At the r²SCAN level, Ca4TaN4 in P-1 shows an energy above the hull (EAH) of 0.0 meV per atom, a cohesive energy of 5.24 eV atom⁻¹ and an E_form (SOC) of -1.299 eV atom⁻¹. At the r²SCAN+rVV10 level, AgAuCl6 in C2/m shows an asymmetry parameter of the electric field gradient at Ag of 0.17, an electric field gradient V_zz at Au of 2.23 ×10²¹ V/m², an asymmetry parameter of the electric field gradient at Au of 0.55, an unsigned quadrupole coupling constant (QCC) of Au of 29.6 MHz and a highest pure quadrupole resonance frequency of gold of 15.5 MHz. At the r²SCAN+rVV10 with HSE06 band edges level, Bi2Sn2O7 (110) covered by Cu6Sn5 (001) (remark: this method failed a lab check: a barrier's change between two metals on one substrate) shows an n-type Schottky barrier of 0.33 eV. At the r²SCAN+SOC level, Nb2V3Fe in P63/mmc, No. 194 shows a local orbital moment on Fe for spin quantisation along the c axis of 0.043 Bohr magnetons and a m_L(Fe) with spins along the a direction of 0.027 Bohr magnetons. According to r²SCAN, Si3Ge with an amorphous Al0.8Ti0.2O1.6 overlayer (remark: a learned potential made the glass; this method failed its lab check) has a density of the insulating layer of 3.134 g/cm3 and an electronic contribution to the insulator's dielectric constant of 3.111. According to r²SCAN, ScIr2SiB in I4mm, No. 107 has an unsigned quadrupole coupling constant (QCC) of Ir of 226 MHz, a highest pure quadrupole resonance frequency of iridium of 117 MHz and an electric field gradient V_zz at B of -0.02 ×10²¹ V/m². According to r²SCAN, NiCuAu in Cmcm has an electric field gradient V_zz at Au of 5.03 ×10²¹ V/m², an asymmetry parameter of the electric field gradient at Au of 0.36, an unsigned quadrupole coupling constant (QCC) of Au of 66.6 MHz and a highest pure quadrupole resonance frequency of gold of 34.0 MHz. According to r²SCAN, Y5PtZn4 in P4/mmm has an electric field gradient V_zz at Pt of -6.70 ×10²¹ V/m² and an asymmetry parameter of the electric field gradient at Pt of 0.00. According to r²SCAN with HSE06 band edges, a vacant W site (Va_W) in Ba3W2O9 in R-3c, No. 167 has a charge-state transition level (4+/3+) referenced to the VBM of 0.69 eV and a charge-state transition level (3+/2+) referenced to the VBM of 0.97 eV. According to r²SCAN+SOC, MgTiCo2 in P4/mmm, No. 123 has a MCA constant of -0.63 MJ/m³ and a MAE of -0.11 meV per magnetic atom. At the r²SCAN level, AgCu2F4 in C2/c, No. 15 shows an elastic constant C46 of -0.9 GPa. According to r²SCAN, Rh5Ir in Amm2 has an electric field gradient V_zz at Ir of -3.39 ×10²¹ V/m², an asymmetry parameter of the electric field gradient at Ir of 0.68, an unsigned quadrupole coupling constant (QCC) of Ir of 66.8 MHz and a highest pure quadrupole resonance frequency of iridium of 35.9 MHz. At the r²SCAN+U level, ZnMn2GaO6 in P1, No. 1 shows a Zn root mean square displacement (1D RMSD) at 298 K of 0.077 Å, a Mn root mean square displacement (1D RMSD) at 298 K of 0.057 Å, a Ga root mean square displacement (1D RMSD) at 298 K of 0.063 Å and an O root mean square displacement (1D RMSD) at 298 K of 0.071 Å. According to HSE06+SOC, Cu3AsO4 in I-42m, No. 121 has an undoped thermopower S at 300 K with relaxation time inversely proportional to the DOS of -625 uV/K, an undoped thermopower S at 600 K with relaxation time inversely proportional to the DOS of -282 uV/K and an undoped thermopower S at 900 K with relaxation time inversely proportional to the DOS of -180 uV/K. At the r²SCAN+SOC level, ScZrFeRh in P4mm, No. 99 shows a MCA constant of 0.0043 MJ/m³ and a MAE of 0.0017 meV per magnetic atom. According to r²SCAN+rVV10 with HSE06 band edges, hexagonal CuAlO2 (10-10) covered by FeB (001) (remark: this method failed a lab check: a barrier's change between two metals on one substrate) has an n-type Schottky barrier of 1.15 eV and a p-type Schottky barrier of 2.35 eV. According to r²SCAN, ZrAuZn in P63/mmc has an electric field gradient V_zz at Zr of -0.66 ×10²¹ V/m², an unsigned quadrupole coupling constant (QCC) of Zr of 2.79 MHz, a highest pure quadrupole resonance frequency of zirconium of 0.838 MHz, an electric field gradient V_zz at Au of 27.9 ×10²¹ V/m² and an asymmetry parameter of the electric field gradient at Au of 0.00. At the r²SCAN level, NbN on ZnSe(110) shows a γ_int of 1.21 J/m2. According to r²SCAN+SOC, electrons as charge carriers in SrInAs in Pnma, No. 62 (remark: The undoped crystal's own electrons and holes change the coefficient by 10 μV/K or more up to 10²⁰ per cm³ at 300 K, up to 10²¹ at 600 K and up to 10²¹ at 900 K, and the second set's often at heavier doping and lower temperature too. Those values hang on the overlap, and on giving electrons and holes the same relaxation time. r2SCAN can close a real gap. HSE06 gives these bands no gap) has a thermoelectric power at 900 K and a carrier density of 1e+18 cm⁻³ of -2 uV/K and a thermoelectric power at 900 K and a carrier density of 1e+19 cm⁻³ of -3 uV/K. According to AM05, MgCu2 in Fd-3m, No. 227 has a longitudinal sound speed of 5.14 km s⁻¹, a shear wave velocity of 2.67 km s⁻¹ and a θ_Debye of 369 K. When MgCu2 (Fd-3m) is measured, the Debye temperature is 332 K (C15). According to r²SCAN+SOC, Bi2MnTiO6 in Pm, No. 6 has an orbital contribution to the Mn magnetic moment with spins oriented along [0.35 0 1] of 0.000 Bohr magnetons and a m_orb(Mn) for M ∥ [4 0 −1] of 0.003 Bohr magnetons. According to r²SCAN, the interface between VN and Cd2SeTe (001) has a γ_int of 1.01 J/m2. At the r²SCAN+SOC level, CoMn2S4 in C2/m shows an orbital contribution to the Co magnetic moment with spins oriented along [0.06 0 1] of 0.090 Bohr magnetons, an orbital contribution to the Mn magnetic moment with spins oriented along [0.06 0 1] of 0.003 Bohr magnetons and an orbital magnetic moment of manganese with spins along the b axis of 0.003 Bohr magnetons. According to r²SCAN+rVV10 with HSE06 band edges, monolayer PbI2 on Ag(111) (remark: this method failed a lab check: a barrier's change between two contacts, against spectra) has an n-type Schottky barrier of -0.366 eV.